We ran DFT-LDA on rhombohedral CaSiGe (No. 160) and found that its density of states within about 0.2 eV of the Fermi energy is 0.235 states/eV per atom, its average Fermi velocity is 4.275 10⁵ m/s, its Voigt–Reuss–Hill shear modulus is 48.13 GPa, its Young's modulus E in the Hill approximation is 115.6 GPa, its elastic stiffness c11 is 127.9 GPa and its elastic stiffness c12 is 36.24 GPa.

When a sheet of BN (P-6m2) (2 layers) is calculated with rSCAN (remark: doubtful), the ionization potential is 6.17 eV.

We ran r2SCAN+D3(BJ) on monoclinic ordered Sn₀.₅Ge₀.₅Bi₂Se₄ (No. 8) and found that its formation energy is -0.38 eV per atom.

We ran vdW-DF2 on rhombohedral Li₂ZrMoO₆ (No. 148) and found that its electron effective mass is 0.65 mₑ.

We ran revPBE on monoclinic In₂Ga₂AsN₃ (No. 6) (remark: doubtful: it includes the strain energy of another functional's geometry) and found that its formation energy is 0.06 eV per atom.

When monoclinic CoNiAl₂ (No. 4) is calculated with DFT (r2SCAN), the density of states within about 0.4 eV of the Fermi energy is 0.651 states/eV per atom.

When alpha-NiS (P63/mmc) is calculated with DFT (PBEsol), the density of states within about 0.2 eV of the Fermi energy is 0.621 states/eV per atom.

When neutral antisite Sb on the In sublattice (Sb_In) in triclinic InSbTe₃ (No. 2) (30-atom host supercell, chemical potentials taken from the elemental phases) is calculated with DFT (r2SCAN) (remark: doubtful: it includes the strain energy of another functional's geometry), the E_form is 0.65 eV.